Ru_Ge in Fe13Ge3 [Pm-3m] (1-in-6 replacement) was studied in MACE-MPA-0 (machine-learned potential), where its substitution energy E_sub equals 1.06 eV. Within DFT-LDA, WSiC2 (11-20) [R3m] (thickness t = 9.3 Å) (remark: doubtful: it includes the strain energy of another functional's geometry) is found to have a surface formation energy of 2.31 J m⁻². Within r2SCAN meta-GGA, Va_N⁰ (next to 6 Zr) in Zr3TaN4 [R-3m] (relative to the pure elements, supercell of 32 atoms) is found to have an energy of formation of 3.51 eV. Te_Se (5-fold site) in SrLuCuSe3 [Cmcm] (1-in-18 replacement) was studied in r2SCAN meta-GGA, where its cell parameter a equals 4.060 Å, its unit-cell edge length b equals 13.59 Å, its length of lattice vector c equals 10.47 Å, its average distance from the impurity site to its closest neighbour equals 2.595 Å and its change in cell volume per atom equals 1.227 %. MgLaAgIn (110) [F-43m] (thickness t = 5.1 Å) was studied in HSE03+SOC, where its average DOS within approximately ±0.2 eV of the Fermi level equals 0.930 states/eV per atom. Ti3Ni4Ge2Si2 [Immm] was studied in r2SCAN meta-GGA, where its volume per atom equals 13.2 Å^3/atom. Va_Hf⁰ (site 3 of 3) in Hf5MoN6 [P-6m2] (cell size N_atoms = 48) was studied in r2SCAN meta-GGA, where its average DOS within approximately ±0.4 eV of the Fermi level equals 0.340 states/eV per atom. Within DFT-LDA, Hg6Te5Se [Pm] is found to have a computed energy band gap of 0.00 eV. Sc6BiSb3Te2 [C2] was studied in r2SCAN meta-GGA, where its volume per atom equals 25.8 Å^3/atom. Va_Mg⁰ (12-fold site) in Mg6ZnIn2 [P-62m] (relative to the pure elements, supercell of 27 atoms) was studied in r2SCAN meta-GGA, where its energy of formation equals 0.92 eV. Within optB88-vdW, Ca2MgRh2 [C2/m] is found to have an average DOS within approximately ±0.4 eV of the Fermi level of 0.545 states/eV per atom. Within PET-OMAD-S (machine-learned potential), Rh_Pt⁰ in Sr2Rh3Pt [R-3m] (relative to the pure elements, supercell of 24 atoms) is found to have an energy of formation of 1.09 eV.